DFT results

ordered TlI0.5Br0.5 (R-3m) by r2SCAN+rVV10 → bulk modulus K 20 GPa
Mo2Al3Si (C2) by r2SCAN → bulk modulus K 172 GPa
SrIr2As2 (I4/mmm) by r2SCAN → bulk modulus K 98 GPa
BaPtP (P-6m2) by r2SCAN → bulk modulus K 85 GPa
LiTl (Pm-3m) by r2SCAN → bulk modulus K 32 GPa
V2Fe8C (Cmmm) by r2SCAN → bulk modulus K 172 GPa
NaNiAs (P6_3/mmc) by r2SCAN → bulk modulus K 53 GPa
BaMg4Ge3 (P4/mmm) by r2SCAN → bulk modulus K 52 GPa
Sr2Ag2C12Se3 (P3) by r2SCAN+rVV10 → bulk modulus K 94 GPa
Ta2Fe (I4/mcm) by r2SCAN → bulk modulus K 209 GPa
Li6ZnGe2 (P3m1) by r2SCAN → bulk modulus K 40 GPa
K5Au4O8F (Pmmm) by r2SCAN → bulk modulus K 57 GPa
LiBeAs (P6_3/mmc) by r2SCAN+rVV10 → bulk modulus K 53 GPa
CsRuNb2S3 (Pm) by r2SCAN+rVV10 → bulk modulus K 36 GPa
Li2(BF4)F (P4_222) by PBE → bulk modulus K 21 GPa
MnP-type nickel germanide, NM calculation by r2SCAN → bulk modulus K 149 GPa